DFT results

CsKUBr6 in F-43m
functional: PBEsol
remark: doubtful
density of states within about 0.2 eV of the Fermi level: 1.110 states/eV per atom
spin polarisation near the Fermi level: 100 %

InPd3Ag3Sb in #44, +2.4% biaxial strain in the (010) plane, other dimensions held
functional: r2SCAN
density of states within about 0.2 eV of the Fermi level: 0.364 states/eV per atom
energy relative to the unstrained cell: 14.23 meV/atom
mean in-plane stress, positive in tension: 5.041 GPa

MnCrW2 in #225, on the lattice of Nb2CrMn
functional: HSE06
density of states within about 0.2 eV of the Fermi level: 0.470 states/eV per atom
spin polarisation near the Fermi level: 15.76 %
shear modulus (Hill average): 81.56 GPa
Young's modulus (Hill average): 215.3 GPa
elastic constant C11: 296.1 GPa
elastic constant C12: 150.6 GPa

Ga2ZnCu in #63, -3% biaxial strain in the (010) plane
functional: optB88-vdW
density of states within about 0.2 eV of the Fermi level: 0.260 states/eV per atom

Nb3Si2 in P4/mbm
functional: r2SCAN
density of states within about 0.2 eV of the Fermi level: 0.639 states/eV per atom

TiHf2Se6 in #12, -1% uniaxial strain along [010]
functional: LDA
density of states within about 0.2 eV of the Fermi level: 0.131 states/eV per atom

RhNiCo2W2 in #5, -1.6% biaxial strain in the (001) plane
functional: SG4
density of states within about 0.2 eV of the Fermi level: 1.047 states/eV per atom

Al3NiPt2Hf3 in #189
functional: MS-PBEl
density of states within about 0.2 eV of the Fermi level: 0.289 states/eV per atom

InCeOSe2 in #129
functional: r²SCAN+SOC
density of states within about 0.2 eV of the Fermi level: 0.716 states/eV per atom
largest spin moment on one atom: 0.582 μB
largest orbital moment on one atom, in size: 0.094 μB

Zr6CO2 in #162
functional: r2SCAN
density of states within about 0.2 eV of the Fermi level: 0.780 states/eV per atom
shear modulus (Hill average): 70.00 GPa
Young's modulus (Hill average): 184.2 GPa
elastic constant C11: 276.8 GPa
elastic constant C12: 117.7 GPa
elastic constant C13: 105.4 GPa

PtRh2Mo in #25
functional: PBEsol
density of states within about 0.2 eV of the Fermi level: 1.039 states/eV per atom
mean Fermi velocity: 3.528 10⁵ m/s

Fe2Si (diiron silicide) in #164, +0.8% uniaxial strain along [0001]
functional: PBEsol
density of states within about 0.2 eV of the Fermi level: 0.594 states/eV per atom
spin polarisation near the Fermi level: 51.46 %
largest spin moment on one atom: 2.527 μB
magnetocrystalline anisotropy (positive for an easy axis): -0.037 meV/atom
magnetocrystalline anisotropy per volume (positive for an easy axis): -0.568 MJ/m³
orbital moment of the most magnetic element: 0.015 μB

AuSO4 (gold(II) sulfate) in #82
functional: PBEsol
remark: doubtful: a missing or small moment may come from starting with too little spin, or none
density of states within about 0.2 eV of the Fermi level: 0.686 states/eV per atom

SnZrSe2Te2 in #164, +3% biaxial strain in the (0001) plane, other dimensions held
functional: r²SCAN+rVV10
density of states within about 0.2 eV of the Fermi level: 0.195 states/eV per atom

Ta2B (ditantalum boride) in #140, +1.5% biaxial strain in the (001) plane
functional: PBEsol
density of states within about 0.2 eV of the Fermi level: 0.485 states/eV per atom
energy relative to the unstrained cell: 9.222 meV/atom
mean in-plane stress, positive in tension: 7.295 GPa

Te (tellurium) in #221, at 1.5 GPa
functional: HSE06
density of states within about 0.2 eV of the Fermi level: 0.452 states/eV per atom
mean Fermi velocity: 18.97 10⁵ m/s

Li3AuCa in #107
functional: LAK
density of states within about 0.2 eV of the Fermi level: 0.472 states/eV per atom

CoCu3 in Cmmm
functional: PBEsol
density of states within about 0.2 eV of the Fermi level: 0.711 states/eV per atom
mean Fermi velocity: 3.344 10⁵ m/s
spin polarisation near the Fermi level: -48.20 %
shear modulus (Hill average): 71.57 GPa
Young's modulus (Hill average): 189.6 GPa
largest spin moment on one atom: 1.322 μB

BiPtBaO6 in #149
functional: r2SCAN
density of states within about 0.2 eV of the Fermi level: 0.859 states/eV per atom

Pd2Se3 in #166
functional: optB88-vdW
density of states within about 0.2 eV of the Fermi level: 0.543 states/eV per atom

InS (indium(II) sulfide) in #225, at 1.5 GPa
functional: HSE12s
density of states within about 0.2 eV of the Fermi level: 0.422 states/eV per atom
mean Fermi velocity: 8.839 10⁵ m/s

KCuH3 in P63/mmc
functional: r2SCAN
density of states within about 0.2 eV of the Fermi level: 0.195 states/eV per atom
shear modulus (Hill average): 19.30 GPa
Young's modulus (Hill average): 47.82 GPa
elastic constant C11: 47.15 GPa
elastic constant C12: 15.34 GPa
elastic constant C13: 3.34 GPa

CoPtCu5 in R3m, +2.4% biaxial strain in the (0001) plane
functional: PBEsol
density of states within about 0.2 eV of the Fermi level: 0.558 states/eV per atom
spin polarisation near the Fermi level: -37.41 %
largest spin moment on one atom: 1.636 μB
mean in-plane stress, positive in tension: 7.960 GPa

W2Zr2N3 in #12, +1.6% uniaxial strain along [100], other dimensions held
functional: BLYP
density of states within about 0.2 eV of the Fermi level: 0.258 states/eV per atom